| compound | case | functional | remark | segregation energy from a substitutional site in bulk CuAl2 (negative if bound) [eV] |
|---|---|---|---|---|
| P_Al at the (101)[010] symmetric tilt grain boundary in θ-CuAl₂ | substituting for Al 3.1 Å from the boundary plane, one solute atom per 0.92 nm² | DFT-r2SCAN | not checked against measurements; a lower structure of the clean boundary exists | -0.25 |